According to r²SCAN+rVV10, an isolated slab with 5 metal-atom layers built from bulk ferroelectric Pca21 Hf0.5Zr0.5O2 in the (111) orientation (polar axis: c, ordering: alternate Hf and Zr planes, cell area: 45 Å², adsorbed per face: 4 H2O/cell, positive-to-negative face transfer: 1 H⁺/cell) (remark: not checked against measurements) has an average bond distance in metal layer 1 counting from the positively polarised surface of 2.160 Å, an average bond distance in metal layer 2 counting from the positively polarised surface of 2.141 Å, an average bond distance in metal layer 3 counting from the positively polarised surface of 2.140 Å, an average bond distance in metal layer 4 counting from the positively polarised surface of 2.139 Å and an average bond distance in metal layer 5 counting from the positively polarised surface of 2.141 Å.
At the r²SCAN+rVV10 level, an isolated slab with 8 metal-atom layers built from bulk ferroelectric Pca21 HfO2 in the (101) orientation (polar axis c, with 1 × (O²⁻ added on the positive face and O²⁻ taken off on the negative face) per 36 Å² cell) (remark: not checked against measurements) shows an average bond distance in metal layer 1 counting from the positively polarised surface of 2.008 Å, an average bond distance in metal layer 2 counting from the positively polarised surface of 2.126 Å, an average bond distance in metal layer 3 counting from the positively polarised surface of 2.166 Å, an average bond distance in metal layer 4 counting from the positively polarised surface of 2.167 Å, an average bond distance in metal layer 5 counting from the positively polarised surface of 2.143 Å and an average bond distance in metal layer 6 counting from the positively polarised surface of 2.128 Å.
At the r²SCAN+rVV10 level, a free-standing (100) film of 16 cation layers cut from tetragonal (P42/nmc) ZrO2 (indexed on a 3.6 × 3.6 × 5.2 Å cell, bare) (remark: not checked against measurements) shows a bond length averaged over cation layer 1 as counted from each of the two surfaces of 2.116 Å, a bond length averaged over cation layer 2 as counted from each of the two surfaces of 2.148 Å, a bond length averaged over cation layer 3 as counted from each of the two surfaces of 2.116 Å, a bond length averaged over cation layer 4 as counted from each of the two surfaces of 2.156 Å, a bond length averaged over cation layer 5 as counted from each of the two surfaces of 2.145 Å and a bond length averaged over cation layer 6 as counted from each of the two surfaces of 2.158 Å.